Q: What does r2SCAN+rVV10 give for Cs3Ag2NpBr9 (P-3m1)?
A: The magnetic moment per atom is 0.00 μB/atom.

Q: What does r2SCAN give for nickel chromium sulfide (NiCr11S16) (C2/m)?
A: The magnetic moment per atom is 0.36 μB/atom.